an independent-particle absorption spectrum (r²SCAN, shifted to HSE06's gap) gives UKS₃ (Pnma, no. 62) a theoretical optical absorption edge minus bandgap of 0.02 eV, a birefringence at a wavelength of 589 nm of 0.123 and a real refractive index (589 nm) of 3.09. an independent-particle absorption spectrum (r²SCAN, shifted to HSE06's gap) gives NaAsP2O7 (P1) (gap: HSE06, wavelength: 589, thickness: 500) a theoretical optical absorption edge minus bandgap of 0.10 eV, a real refractive index (589 nm) of 1.74 and a birefringence at a wavelength of 589 nm of 0.043.